Calculated properties

Q: What does PBEsol give for the Si impurity on the (111) surface of Co (Fm-3m) (surface: vicinal (332) (unreconstructed), step: B (close-packed, triangular microfacet), terrace width: 11.3 Å, line density: 1 Si/7.3 Å of step, site: substitutional Si_Co (top layer, step foot))?
A: The height above the unrelaxed step edge is -2.00 Å, the offset from the unrelaxed step edge towards the lower terrace is 0.76 Å and the shortest Si-Co distance is 2.39 Å.

Q: What does PBEsol give for atomic silicon adsorbed on the (111) surface of Cu (Fm-3m) ((1×1) (332) vicinal, B step (close-packed, triangular microfacet), w = 11.7 Å, Si in a step fcc-hollow site (1 terrace + 2 step-edge Cu neighbours), Si spacing along the step 7.6 Å)?
A: The height above the unrelaxed step edge is 1.55 Å, the offset from the unrelaxed step edge towards the lower terrace is -0.84 Å and the shortest Si-Cu distance is 2.22 Å.

Task: estimate the PBEsol result for atomic carbon adsorbed on the (100) surface of TiN (titanium nitride) (Fm-3m) (unreconstructed, with the step along [010], on the vicinal (501) surface with terraces 10.5 Å wide, one C per 8.4 Å of step, with C at the step, bonded to 1 N of the step's edge and 1 Ti of the terrace).
Answer: height above the unrelaxed step edge 1.20 Å, offset from the unrelaxed step edge towards the lower terrace -0.34 Å and shortest C-N distance 1.29 Å

Task: estimate the PBEsol result for atomic nitrogen adsorbed on the (111) surface of Al (Fm-3m) (unreconstructed (332) vicinal face with 13.1 Å terraces, close-packed B ledges (triangular microfacets) decorated with one nitrogen atom per 8.5 Å, each attached to 2 Al at the ledge's edge and 1 at its foot).
Answer: height above the unrelaxed step edge -0.11 Å, offset from the unrelaxed step edge towards the lower terrace 0.73 Å and shortest N-Al distance 1.83 Å